Calculated properties

Formula	Space group	System	Functional	Remark	Result	experimental value
trigonal Ta2Mo	P-3m1	-	PBEsol	-	density of states within about 0.2 eV of the Fermi level 0.960 states/eV per atom; shear modulus (Hill average) 56.54 GPa; Young's modulus (Hill average) 156.8 GPa; elastic constant C11 301.0 GPa; elastic constant C12 186.9 GPa; elastic constant C13 199.0 GPa	-
Ti2NbAlC2	P3m1	-	r2SCAN	-	lattice constant a 3.097 Å; lattice constant c 18.70 Å; density 5.122 g/cm³; mean distance to the nearest neighbour 2.247 Å	-
Zr3C2P	P63/mmc	-	r2SCAN	-	density of states within about 0.4 eV of the Fermi level 0.245 states/eV per atom	-
monoclinic ZnC4H4Se2S2	C2	-	r2SCAN	doubtful	electron effective mass 1.75 m_e	-
RhAs2	P21/c	-	r2SCAN	-	density 8.008 g/cm³; mean distance to the nearest neighbour 2.437 Å; lattice constant a 6.092 Å; lattice constant b 6.103 Å; lattice constant c 6.179 Å; β of the conventional cell 114.2 °	density = 8.09 g/cm³ (CoSb2 type, pycnometry)
tetragonal Ni8Sn	I4/mmm	(001) plane strained biaxially by -3%	SevenNet-l3i5 (machine-learned potential)	-	energy relative to the unstrained cell 14.73 meV/atom; mean in-plane stress, positive in tension -7.213 GPa	-
tetragonal AgGa2Zn5	I4/mmm	-	PET-MAD-S 1.6 (machine-learned potential)	-	lowest optical phonon at the zone centre (negative if imaginary) 73.12 cm⁻¹	-
tetragonal ScRh2NiB	P4/mmm	(110) plane strained biaxially by -1.5%	TM	-	density of states within about 0.2 eV of the Fermi level 0.063 states/eV per atom; mean in-plane stress, positive in tension -5.520 GPa	-